compound & case & theory & reaction enthalpy ΔH at T = 298 K [eV] \\
\hline
the reaction Ru(CH2CHCH2)2(cod)(g) + 4 chd(g) → Ru(s) + 4 cyclo[CH2CH2CH2CH2CHCH](g) + 7/3 C6H6(g) & chd: 1,3-cyclohexadiene, cod: 1,5-cyclooctadiene & CCSD(T) with measured sublimation enthalpies & -4.75 \\